Calculated properties

crystal & space group & case & method & remark & result \\
\hline
molybdenum at the [1$\bar{1}$0] tilt Σ11 (113) symmetric coincidence-site-lattice grain boundary in FCC Ir & - & one solute per 0.86 nm² of boundary area & r²SCAN & only its sign was checked against measurements & Rice-Wang change in the work of separation per solute atom (negative if embrittling) (solute at its most stable site on either fracture surface) 0.05 eV; change in the work of separation per area (solute at its most stable site on either fracture surface) 0.01 J/m² \\
polar orthorhombic (Pca2_1) ZrO$_2$, Ce on 6.25% of cation sites, dopants filling adjacent cation planes in turn, planes normal to the polar phase's c axis & - & no applied stress or strain, modeled with a Zr$_{30}$Ce$_2$O$_{64}$ cell & HSE & not checked against measurements & lattice constant a 5.287 Å; lattice constant b 5.084 Å; lattice constant c 5.108 Å \\
GeSi3 & P-4m2 & interstitial Ar, an ordered alloy & HSE & a lower state may be missing; this method missed its lab check & only stable charge 0.00 e \\
Pt in place of one Ni atom 0.5 Å below the Ni/Si-terminated NiSi(111) surface & - & axes b < a < c & r²SCAN+rVV10 on rescaled rev-vdW-DF2 geometries & the same calculation in rev-vdW-DF2 missed its lab check on pure metals & substitution energy (Pt taken from solid Pt, Ni returned to ferromagnetic solid Ni) -0.61 eV; segregation energy (from the like site 4.0 Å deep, negative if this site is favored) -0.36 eV \\
isolated Ar⁰–Re⁰ atom pair & - & energetically most favorable electronic state identified & scalar-relativistic r²SCAN & - & energy of the next electron configuration found above the lowest (0.35 Å apart) 0.45 eV; energy of the next electron configuration found above the lowest (0.6 Å apart) 0.08 eV; energy of the next electron configuration found above the lowest (0.7 Å apart) 0.05 eV; energy of the next electron configuration found above the lowest (0.9 Å apart) 0.22 eV; energy of the next electron configuration found above the lowest (1 Å apart) 0.77 eV; energy of the next electron configuration found above the lowest (1.1 Å apart) 0.83 eV \\
amorphous InGaZnO4 & - & In atom (bonded to 5 O; 3.65 Å from the defect) at an O vacancy (charge 0; the missing O was bonded to 1 In, 1 Ga and 2 Zn; nearest metals In at 1.7 Å, Zn at 1.9 Å, Zn at 2.1 Å, Ga at 2.6 Å and In at 3.3 Å) & HSE06 on r²SCAN geometries & such values missed their lab check, which had only other elements; a learned potential made the glass & quadrupole coupling C_Q of ¹¹⁵In 182 MHz \\
zinc-blende SiGe & - & migration of the phosphorus interstitial, an ordered alloy, path: the lowest for long-range travel, charge -1 & r²SCAN & a rival form or path lies close; not checked against measurements & lowest principal value of the saddle's elastic dipole less the ground state's orientation average (positive if it expands the crystal) -8.1 eV; middle principal value of the saddle's elastic dipole less the ground state's orientation average (positive if it expands the crystal) -3.2 eV; highest principal value of the saddle's elastic dipole less the ground state's orientation average (positive if it expands the crystal) 12.4 eV \\
the reaction MoO(acac)* → MoO* + acac* on Mo(111) & - & acac: acetylacetonate & harmonic transition-state theory on optB88-vdW//rev-vdW-DF2 & the same calculation in rev-vdW-DF2 missed its lab check on barriers; only an estimate, as no saddle converged & log10 of the forward rate constant in s⁻¹ (200 °C) 3.2; log10 of the forward rate constant in s⁻¹ (300 °C) 5.1; log10 of the forward rate constant in s⁻¹ (400 °C) 6.4; log10 of the backward rate constant in s⁻¹ (300 °C, per site at unit coverages) 4.3 \\
gaseous MoSF3⁻ & - & triplet, anion of: trifluorosulfidomolybdenum & B2GP-PLYP-D3(BJ)//ωB97X-D3(BJ) & the singlet is spin-contaminated, so the true gap is probably about twice this & electronic energy of the singlet relative to the triplet 0.33 eV \\
Ti$_5$Si$_3$ (pentatitanium trisilicide) & P6$_3$/mcm & point defect Ag$_{\mathrm{Ti}}$, lowest-energy inequivalent site & RPBE on r²SCAN geometries & not checked against measurements & solution energy (against bulk Ag and bulk Ti) 1.81 eV \\
a-SiC:H with 42 at.% H (modeled as Si$_{40}$C$_{44}$H$_{60}$) & - & reaction Si-H + H2O → Si-OH + H2 of one molecule with one Si-H bond, at one 1.49 Å bond picked for a low product, with the attacked Si bonded to 1 H and 3 C, and the leaving H to 1 Si, in the product & r²SCAN+rVV10 & the glass is a bond-switching model & Bader charge of the attacked Si 2.91 e; Bader charge of the molecule's O -1.47 e \\
clean Si(001)-2×1 & - & reaction PH3(g) → PH2* + H* (dissociative adsorption) at facing atoms of two dimer rows (bare Si and bare Si), 2.36 nm² cell & r²SCAN+rVV10 & this method missed its lab check on barriers; a state with two lone dangling bonds may have a lower, spin-polarized form & activation barrier (from the adsorbed state) 0.38 eV; transition-state energy (relative to the separated reactants) -0.92 eV; reverse barrier 1.28 eV \\
reaction Al(CH3CH(CH2)CH3)3Cl* + Ti(N(CH3)2)2Cl* → Ti(CH3CH(CH2)CH3)(N(CH3)2)2Cl* + Al(CH3CH(CH2)CH3)2Cl* on Al-terminated γ-TiAl(110) & - & - & harmonic transition-state theory on r²SCAN+rVV10//rev-vdW-DF2 & the same calculation in rev-vdW-DF2 missed its lab check on barriers; the energy of spin polarization is rev-vdW-DF2's; the slab's lower magnetic state isn't used & log10 of the backward rate constant in s⁻¹ (300 °C, per site at unit coverages) -2.4 \\
m-zirconium dioxide & - & point defect N$_{\mathrm{i}}$, charge -2, spin 1/2, about C1 symmetry, nucleus: Zr with 7 O at 2.10 to 2.44 Å and 1 N at 2.17 Å, 2.17 Å from the atom with the most spin & HSE & this charge is never the stable one & quadrupole coupling eQVzz/h of ⁹¹Zr 26.5 MHz; field-gradient asymmetry η 0.70; net spin on the atom (in its Voronoi cell) 0.006 electrons; net s spin on the atom (in its PAW sphere) -0.001 electrons; net d spin on the atom (in its PAW sphere) 0.001 electrons; net f spin on the atom (in its PAW sphere) 0.001 electrons \\
dissociation of adsorbed SiBr$_3$CH$_3$ into adsorbed SiBr$_2$CH$_3$ and Br on W(110) & - & - & harmonic transition-state theory on r²SCAN+rVV10//rev-vdW-DF2 & the same calculation in rev-vdW-DF2 missed its lab check on barriers & log10 of the forward rate constant in s⁻¹ (200 °C) 11.2; log10 of the forward rate constant in s⁻¹ (300 °C) 11.5; log10 of the forward rate constant in s⁻¹ (400 °C) 11.7; log10 of the backward rate constant in s⁻¹ (300 °C, per site at unit coverages) -13.5; log10 of the reaction probability per collision from the gas (300 °C) 0.0 \\
the reaction Al(CH3)3* + TiCl4* → Al(CH3)3Cl* + TiCl3* on Al-terminated Al3Ti(110) & - & - & harmonic transition-state theory on r²SCAN+rVV10//rev-vdW-DF2 & the same calculation in rev-vdW-DF2 missed its lab check on barriers; further bonds break past the saddle & log10 of the forward rate constant in s⁻¹ (200 °C, per site at unit coverages) -1.7; log10 of the forward rate constant in s⁻¹ (300 °C, per site at unit coverages) 1.0; log10 of the forward rate constant in s⁻¹ (400 °C, per site at unit coverages) 3.0 \\